DFT results

compound & symmetry & case & functional & ⟨d$_{NN}$⟩ (Sn site, 4-fold coordination) [Å] \\
\hline
ordered Sn$_{0.5}$Si$_{0.5}$O$_2$ & #186 & on the lattice of SiGeO4 & DFT (PBEsol) & 1.803 \\